Q: What does BLYP give for cubic FeBaO3 (spins antiparallel between neighbouring (110) planes)?
A: The density of states within about 0.4 eV of the Fermi level is 0.284 states/eV per atom, the largest spin moment on one atom is 3.093 μB and the energy relative to the ferromagnetic start is 97.93 meV per Fe atom.

Task: estimate the PBE result for hexagonal close-packed V.
Answer: density of states within about 0.2 eV of the Fermi level 1.795 states/eV per atom